With WC, we obtain for 2H-carborundum (space group P6$_3$mc) (initially wurtzite) a calculated energy band gap of 2.16 eV. In experiments on SiC (P63mc), the band gap is 3.3 eV (2H, 298 K, indirect, approximate).
With DFT (PBE), we obtain for GeSi$_3$O$_8$ (space group C2/m) a calculated energy band gap of 3.59 eV.